First-principles data

Within r2SCAN, cubic Ru (Fm-3m, No. 225) (shear plane (001), shear direction [110], remaining stresses zero) is found to have a linear-elastic shear modulus of 256 GPa.
cubic HfC (Fm-3m, No. 225) (shear plane (111), shear direction [11-2], remaining stresses zero) was studied in r2SCAN, where its linear-elastic shear modulus equals 203 GPa.